Calculated properties

Compound; Space group; System; Method; Remark; Result
amorphous mixed oxide of indium, gallium and zinc in the atomic proportions 5:1:3; -; O atom (bonded to 1 In and 3 Zn at 1.90 to 2.19 Å), undefected host, quenched structure no. 6; r²SCAN with semicore states; "such values missed their lab check; a learned potential made the glass"; oxygen-17 quadrupolar coupling C_Q 0.78 MHz
Ni(CH2CHCH2)2 adsorbed on Al/Ni-terminated NiAl(110) precovered with 6.4 CH3 per nm²; -; 0.94 nm² cell; rev-vdW-DF2; "this method missed its lab check on clean surfaces; it binds differently on the clean surface"; change in adsorption energy relative to the clean surface (positive = weaker binding) 0.38 eV
Cl at the coincidence interface of Cu(111) with O-terminated α-Al2O3(0001); -; substituting on the most compressed Cu site, one solute atom per 0.72 nm², matched at 13:4 surface cells, rotated by 13.9°, Al2O3 strained by -4.2% and -4.2%; r2SCAN; "not checked against measurements; an idealized interface, with no sites tried inside the Al2O3; the host has moments that may be an artifact; the solute relaxes over 1 Å off that site"; energy change on moving the solute from a substitutional site in bulk Cu to the segregation site 0.29 eV
Ti2AlN; P6_3/mmc, hexagonal; substitutional Cd on the N site; optB86b-vdW on r²SCAN geometries; not checked against measurements; solution energy of Cd relative to bulk Cd and N2 10.45 eV
(111) surface of TiN with a full NH overlayer where the next nitrogen layer would lie; -; "In atom (in C2H6In; bonded to 2 C, and to 2 N of the surface) of the adsorbed product of the step N-H* + InMe3 → N-InMe2* + CH4, adsorbed at an areal density of 1.08/nm²"; PBEsol ΔSCF on r²SCAN+rVV10 geometries; "its lab check passed, but had no case like this; an idealized termination; its calibration, in a metal, may not carry over; the product may have lower forms; the hole is probably overscreened in this small cell"; In 3d5/2 BE (vs. E_F, one-point calibration to experiment) 444.61 eV
bare (110)-oriented tungsten surface; -; "C atom (in C8H24N4Ta; bonded to 3 H and N; C-N 1.47 Å; one of 6 alike) of reacted Ta(NMe2)5 (split into C8H24N4Ta (on W) and C2H6N (on W)), adsorbed at an areal density of 0.88/nm²"; r²SCAN ΔSCF on r²SCAN+rVV10 geometries; "not checked against measurements; other products may be lower"; C 1s XPS chemical shift vs. C bonded to 3 H and N in gas-phase Ta[N(CH3)2]5 (adsorbate-free surface work function added) -0.44 eV
zinc-blende AlAs; F-43m; Si on Al's site next to a vacancy of Al, in its lowest form at each charge; HSE06; "the spin is unsure; it may have changed its form; not checked against measurements"; ε(0/-1) − E_VBM at -2% (001) biaxial strain, lowest-energy orientation 0.713 eV
gaseous CoCp(NCMe); -; name: (acetonitrile)(cyclopentadienyl)cobalt; r²SCAN-D4//ωB97X-D3(BJ); not checked against measurements; first VDE of the corresponding monoanion 1.04 eV
lone Si ad-atom on Mo(211); -; -; transition-state theory on PBEsol with r²SCAN+rVV10's prefactor; "the same calculation in r2SCAN+rVV10 missed its lab check on barriers; the prefactor is assumed, and may be tenfold off"; "adatom-surface atom exchange rate per path at 25 °C 1.9e-16 s⁻¹; adatom-surface atom exchange rate per path at 100 °C 9.7e-11 s⁻¹; adatom-surface atom exchange rate per path at 250 °C 0.00031 s⁻¹; adatom-surface atom exchange rate per path at 400 °C 1.2 s⁻¹"
the reaction Ir(CH2CHCH2)(CO)3* + O* → Ir(CO)3* + CH2CH(CH2)O* on Ir(111) precovered with 7.4 O per nm²; -; 1.61 nm² cell; harmonic transition-state theory on optB88-vdW//rev-vdW-DF2; "the same calculation in rev-vdW-DF2 missed its lab check on clean surfaces' barriers; a ligand is bound by another atom than usual; an adsorbed state may be short-lived; the barrier may be far too high, as the path may not begin at the reactant's lowest pose; a lower path, on which other bonds change too, may exist; the barrier may be too low, as DFT didn't follow the whole path; a lower path may have been missed; may be too fast, as any rise to the separated fragments isn't counted"; "log10 of the forward rate constant in site⁻¹ s⁻¹ at 200 °C and unit coverages -15.4; log10 of the forward rate constant in site⁻¹ s⁻¹ at 300 °C and unit coverages -10.2; log10 of the forward rate constant in site⁻¹ s⁻¹ at 400 °C and unit coverages -6.5"
acid hydrolysis of the Ge–Si bond in the SiGe cluster model GeH(SiH3)(OH)-SiH3 by aqueous H3O⁺; -; with 3 extra water molecules treated explicitly, 1 mol L⁻¹ etchant, direct pathway involving no adduct; ωB97M-V/SMD//B3LYP-D4; "this method missed its lab check; a structure keeps a stray imaginary mode; probably too high, as the hydronium must stay beside the bond"; Gibbs free energy of the transition state (Ge–O formation, Ge–Si cleavage and H transfer) relative to the separated reactants at 25 °C 184.6 kJ/mol
3C-SiC; -; substitutional Mg on the Si site, M_tot = 1 μ_B at q = -1, M_tot = 0 μ_B at q = -2; DD-r²SCAN + one-dimensional multiphonon theory with HSE06 coupling; "from an extrapolated curve; other routes probably dominate; such values missed their lab check badly, and real capture can be far faster"; direct multiphonon hole capture cross-section at 300 K, charge state -2 2.2e-17 cm²
the reaction IrCl3* → IrCl2* + Cl* on Si-terminated IrSi(011) (axes b < a < c) precovered with 8.3 I per nm²; -; 1.57 nm² cell; optB88-vdW//rev-vdW-DF2; "the same calculation in rev-vdW-DF2 missed its lab check on clean surfaces' barriers; the layer rearranges into a higher form than its reference, and a lower one may exist; any barrier to entering the layer is left out; only an estimate, as no saddle converged"; transition-state energy referenced to the vapor-phase reactant -2.09 eV
reaction Ru(hfac)2(CO)2* → Ru(CF3C(O)CC(CF3)O)(hfac)(CO)2* + H* on Ru(0001) precovered with 23.9 B per nm²; -; 1.59 nm² cell, hfac: hexafluoroacetylacetonate; optB88-vdW//rev-vdW-DF2; "the same calculation in rev-vdW-DF2 missed its lab check on clean surfaces' barriers; the barrier may be too high, as the path starts above the reactants' lowest state; the search may have missed a lower arrangement of the layer; the clean surface was searched harder than the layer"; transition-state energy relative to that on the clean surface, both referenced to the gas phase 2.23 eV
HfZrO4; Pc, monoclinic; defect pair of substitutional C on the O site and substitutional Sr on the Hf site, polar orthorhombic phase, Hf and Zr in alternate (001) planes, charge -1, spin 1/2, on the O site with 2 Hf and 1 Zr at a mean 2.11 Å, about C1 symmetry, nucleus: O with 1 C at 1.45 Å, 2 Zr at 2.27 to 2.28 Å and 2 Hf at 2.28 to 2.60 Å, 1.45 Å from the atom with the most spin; PBEsol on HSE06 geometries; -; "a_iso(¹⁷O) -3.61 MHz; ¹⁷O dipolar hyperfine coupling T (A∥ = a_iso + 2T) -13.9 MHz; e²qQ/h for ¹⁷O -6.46 MHz; net spin within the atom's Voronoi cell 0.089 electrons"
rock-salt PbSe; Fm-3m; C on Pb's site, with the pure elements as reservoirs; HSE06; not checked against measurements; "formation energy ΔE_f with the Fermi level at the center of the bandgap 5.15 eV; lowest-formation-energy charge state at midgap 2 e; formation energy (charge +2, Fermi level at VBM) 4.43 eV"
β-Si3N4(0001) with 6.0 NH2 and 6.0 NH per nm²; -; "reaction N-AlCl2* + NH3 + NH3 → N-AlCl(NH2)* + NH3·HCl (co-reactant's ligand exchange; following N-H* + AlCl3 → N-AlCl2* + HCl; the grafted Al is bonded to one N and two NH2 of the surface), 1.50 nm² cell"; ωB97M-V//r²SCAN+rVV10; not checked against measurements; adsorption energy of both molecules together, before reaction, negative if bound -0.71 eV
zirconium impurity at the CSL Σ5 (310)[001] symmetric tilt boundary in fcc rhodium; -; Rh substitutional site, 2.3 Å off the boundary plane, 1 solute/0.91 nm²; r2SCAN; this method missed its lab check; energy change on moving the solute from a substitutional site in bulk Rh to the segregation site -0.32 eV
sapphire (Al2O3); -; defect pair of substitutional Y on the Al site and substitutional Zn on the Al site, charge +1, spin 1, about C1 symmetry, nucleus: O with 4 Al at 1.86 to 2.00 Å, 4.7 Å from the atom with the most spin; r²SCAN on HSE06 geometries; in a test radical the isotropic part was over 25% off the all-electron value; "a_iso(¹⁷O) -7.08 MHz; ¹⁷O dipolar hyperfine coupling T (A∥ = a_iso + 2T) -7.32 MHz"
amorphous mixed oxide of indium, gallium and zinc in the atomic proportions 3:2:1; -; "O atom (bonded to 2 In and 1 Ga; 3.98 Å from the defect) at interstitial H (charge -1; as a hydroxyl; nearest metals Ga at 2.4 Å, In at 2.5 Å, In at 2.8 Å, In at 3.0 Å and In at 3.6 Å)"; r2SCAN; "such values missed their lab check; a learned potential made the glass; it may ionize in a larger cell; metals trap two of the electrons, and in HSE06 such forms are almost never as stable as charge +1"; "oxygen-17 quadrupolar coupling C_Q 5.55 MHz; η (EFG) 0.36"
(V_O + 2H) defect near the interface of orthorhombic Hf0.5Zr0.5O2(100) on an amorphous SiO2 layer; -; in o-Hf0.5Zr0.5O2, 0.7 Å away from interface 1; HSE06; "one site in one model; a lower state of another sort isn't counted; not checked against measurements"; binding energy (positive if bound) relative to 2 separate atoms of interstitial H 6.2 Å into the orthorhombic Hf0.5Zr0.5O2 (Fermi level at mid-gap of orthorhombic Hf0.5Zr0.5O2) 0.66 eV
CH3C(CH)NC(CH2)NC(CH2)CH3(ads) → CH3C(CH)NC(CH2)NC(CH2)CH2(ads) + H(ads) on Al/Cu-terminated η2-CuAl(001) in the b < c < a axis setting; -; -; rev-vdW-DF2; this method missed its lab check; barrier height from the adsorbed reactant to the transition state 1.04 eV
amorphous In-Ga-Zn oxide (In:Ga:Zn = 2:3:1); -; O atom (bonded to 1 In, 1 Ga and 1 Zn at 1.82 to 2.07 Å), defect-free, quenched sample 4; r²SCAN with semicore states; "such values missed their lab check; a learned potential made the glass; the sign means little, as η is near 1"; oxygen-17 quadrupolar coupling C_Q -5.47 MHz
surface reaction SiHCl3* → SiHCl2* + Cl* on the (110) face of CsCl-type RuSi with mixed Ru–Si termination and 16.5 preadsorbed Ru per nm²; -; 0.97 nm² surface supercell; harmonic transition-state theory on RPBE//rev-vdW-DF2; "the program warned about an electronic state; an adsorbed state may be short-lived; it may split as it lands; the saddle is mainly another motion than the bond's breaking; further bonds break past the saddle; the reactant is unbound in this method, so this means little"; "base-10 logarithm of the forward reaction rate constant in s⁻¹ at 200 °C 10.5; base-10 logarithm of the forward reaction rate constant in s⁻¹ at 300 °C 10.9; base-10 logarithm of the forward reaction rate constant in s⁻¹ at 400 °C 11.1"
amorphous In2O3; -; "In atom (bonded to 6 O; 2.73 Å from the defect) (the higher in coupling of 2 such) at interstitial H (charge -1; as a hydroxyl; nearest metals In at 2.6 Å, In at 2.7 Å, In at 2.7 Å, In at 2.7 Å and In at 2.9 Å)"; r2SCAN; "such values missed their lab check, which had only other elements; a learned potential made the glass; it may ionize in a larger cell; metals trap two of the electrons, and in HSE06 such forms are almost never as stable as charge +1"; "indium-115 quadrupolar coupling C_Q 197 MHz; η (EFG) 0.73"
reaction SiH3CH3* → CH3* + SiH3* on Si-terminated CoSi2(111) precovered with 5.4 CH3 per nm²; -; 1.12 nm² surface supercell; harmonic transition-state theory on r²SCAN+rVV10//rev-vdW-DF2; "the same calculation in rev-vdW-DF2 missed its lab check on clean surfaces' barriers; the surface itself rearranges; the layer rearranges into a lower form than its reference"; log10(k_rev/s⁻¹) at 300 °C, per site at unit coverages -11.7
C dangling bond back-bonded to three Si atoms near the interface of SiO2 on the polar faces of 4H-SiC (model 3); -; 0.8 Å into the 4H-SiC from interface 2, the C face, (000-1), of 4H-SiC against SiO2, total charge +1, reaction: C-H + H in a bond of the channel → bare C + H2; HSE06; "one path at one site in one model; the bonds that change differ from those named; this method missed its lab check"; "energy barrier from the initial state to the transition state 2.45 eV; reverse reaction barrier 0.23 eV; energy difference between final and initial states, E_f − E_i 2.22 eV"
hydroxyl-covered monoclinic HfO2(001) with a bridging OH density of 7.6 × 10¹⁴ cm⁻²; -; "Hf atom (in C4H13HfN2O; bonded to 2 N and O, and to 3 O of the surface) of the adsorbed product of the step O-Hf(NMe2)3* + H2O → O-Hf(NMe2)2(OH)* + HNMe2 (earlier: Hf(NMe2)4 binds at O-H and loses NMe2 as HNMe2), adsorbed at an areal density of 0.95/nm²"; PBEsol ΔSCF on r²SCAN+rVV10 geometries; "not checked against measurements; the product may have lower forms; less sure for a transition metal in a compound"; ΔE_b(Hf 4f7/2) with respect to Hf with 4 N nearest neighbors in gaseous Hf[N(CH3)2]4 0.50 eV
amorphous InGaZnO4; -; "Zn atom (bonded to 4 O; 2.84 Å from the defect) at an O vacancy holding one H (charge -1; as H on metal; the missing O was bonded to 1 In, 1 Ga and 1 Zn; nearest metals Zn at 1.7 Å, In at 1.9 Å, Ga at 2.3 Å, Ga at 2.6 Å and Ga at 3.1 Å)"; r2SCAN; "such values missed their lab check; a learned potential made the glass; it may ionize in a larger cell; metals trap two of the electrons, and in HSE06 such forms are almost never as stable as charge +1"; "⁶⁷Zn C_Q 9.9 MHz; η (EFG) 0.70"
2H-MoSe2:Br (P63/mmc, 6.25% Se-site substitution, [Br] = 2.0×10²¹ cm⁻³); -; layered bulk, neutral dopants in a periodic supercell, undoped r2SCAN+rVV10 lattice parameters, without SOC; HSE06 on r²SCAN+rVV10 geometries; "not checked against measurements; unreliable, as the coarse k-mesh may polarize the carriers falsely; its carriers are neither clearly free nor bound"; difference in valence band edge energy between spin channels (minority minus majority) 0.128 eV
Al(dmap)Cl2 adsorbed on Al/Cu-terminated θ-CuAl2(101); -; dmap: 1-dimethylamino-2-propoxide; rev-vdW-DF2; this method missed its lab check on binding energies; "harmonic free energy of adsorption at 10 Pa and 200 °C -0.28 eV; harmonic free energy of adsorption at 10 Pa and 300 °C 0.00 eV; harmonic free energy of adsorption at 10 Pa and 400 °C 0.28 eV"
H-terminated diamond(111); -; reaction SiH3(g) + H* → SiH4(g) (abstraction by a radical) at a surface C atom, surface cell area 0.88 nm²; HSE06-D3(BJ)//r²SCAN+rVV10 with a CCSD(T) cluster correction; r2SCAN+rVV10 missed its lab check on barriers; "E_a from the adsorbed state 0.79 eV; transition state energy with respect to the isolated reactants 0.59 eV; reverse barrier height with respect to the products in their adsorbed state 0.25 eV; E_a,overall incl. desorption (largest energy increase from any state to a later one) 0.79 eV"